Computed values

Compound  Space group  Case  Theory  Remark  Result
Cd4O3S  P-43m  -  SevenNet-l3i5 (machine-learned potential)  -  polycrystalline shear wave velocity 1.723 km s⁻¹; Debye characteristic temperature from elastic data 217.5 K
WMo6 intermetallic  C2/m  (001) facet, 5.2 Å thick film  DFT-r2SCAN  -  average DOS within approximately ±0.2 eV of the Fermi level 1.188 states/eV per atom
CuSn4 intermetallic  Ccce  (110) facet, 5.6 Å thick film  MACE-MPA-0 (machine-learned potential)  -  specific surface energy 0.32 J/m²
Ge2Se3Sn  P3m1  (11-20) facet, 6.0 Å thick film  AM05  -  computed bandgap 0.52 eV
NaSbSeTe  R3m  -  MACE-MPA-0 (machine-learned potential)  without LO-TO splitting  highest Γ-point phonon frequency 177 1/cm
BrC2IY2  -  Cl substituting for Br in a sheet, 1 of 4 replaced  DFT (LDA)  -  a-axis length 3.736 Å; unit-cell edge length b 6.900 Å; thickness between the outermost atoms 6.760 Å; average of the 3 shortest interatomic distances from the doping site 2.746 Å; relative variation of the area per atom -0.618 %
rock-salt YSe  Fm-3m  (001) surface, 11.4 Å film  DFT-r2SCAN  -  work function φ 2.74 eV
HfPtSi (hafnium platinum silicide)  Pnma  -  r²SCAN+D3(BJ)-ATM  doubtful: it includes the strain energy of another functional's geometry  heat of formation -1.19 eV per atom
SnGeSi6  P-42m  neutral Ge vacancy, 32-atom cell, from the pure elements  PET-OMat-S (machine-learned potential)  -  formation energy 2.58 eV
ClOTi  Pmmn  free-standing 2D crystal, 1-layer  DFT (LDA)  -  work function φ 5.35 eV
TiCoBi intermetallic  F-43m  (110) facet, 6.3 Å thick film  DFT-r2SCAN  -  mean distance to the closest neighbouring atom 2.484 Å; geometric slab thickness excluding atomic radii 4.783 Å; separation of the closest pair of atoms 2.304 Å
Al3As2P  Cc  neutral Al monovacancy (site 2 of 3), simulation box of 36 atoms  DFT-PBEsol  -  average outward breathing displacement of the defect's nearest neighbours -0.166 Å; maximum host-atom displacement Δr_max 0.261 Å
TaMoC2 (tantalum molybdenum carbide)  Imm2  (100) facet, 8.8 Å thick film  vdW-DF2  doubtful: it includes the strain energy of another functional's geometry  specific surface energy 2.56 J/m²
Hf2PbSi (hafnium lead silicide)  Pmn2_1  -  r²SCAN+rVV10  -  computed bandgap 0.00 eV
Cu2AlGaS4 (copper aluminum gallium sulfide)  I-4  neutral antisite Cu on the Al sublattice, simulation box of 32 atoms  PBE+D3(BJ)  doubtful: the moment doesn't fit the electron count, so bands are partly filled on this k-mesh  net spin magnetisation per cell 0.591 μB; largest local magnetic moment (spin contribution) 0.058 μB
MgSn3O4 (magnesium tin oxide)  Pmm2  free-standing 2D crystal, 1-layer  SevenNet-l3i5+D3(BJ) (machine-learned potential)  -  cleavage energy E_cl 0.37 J/m²